## HfI₄ on hydroxylated monoclinic HfO₂(1̄11) with 2.3 terminal and 2.3 bridging OH per nm², coverage 0.76 per nm², reacted: split into HfI3 (on Hf and O) and I (on Hf), 1 Hf-I bond opened
ωB97M-V//r2SCAN+rVV10 results
remark: not checked against measurements; other products may be lower
reactive adsorption energy from the gas (negative if exothermic): -3.59 eV

## CF₂ on clean Cu₂O(111), coverage 0.81 per nm², reacted: split into CF (on Cu and O) and F (on Cu), 1 C-F bond opened
r2SCAN+rVV10 results
remark: not checked against measurements; other products may be lower
reactive adsorption energy from the gas (negative if exothermic): -3.14 eV

## CH3 adsorbed on Si(100)-(2×1), with one OH and one H on each dimer, and every OH on the same side of the row, coverage 0.85 per nm², reacted: CH4 (with H from the surface, unbound)
rev-vdW-DF2//r2SCAN+rVV10 results
remark: not checked against measurements; other products may be lower
reactive adsorption energy from the gas (negative if exothermic): -1.48 eV

## Zr(OiPr)4 adsorbed on α-cristobalite SiO2(101) with 4.9 single silanols per nm², coverage 0.61 per nm², reacted: ZrC12H29O4 (with H from the surface, on O)
HSE06-D3//r2SCAN+rVV10 results
remark: the same calculation in r2SCAN+rVV10 missed its lab check; counts from the monomer, though the vapour can be largely dimers; other products may be lower
reactive adsorption energy from the gas (negative if exothermic): -2.00 eV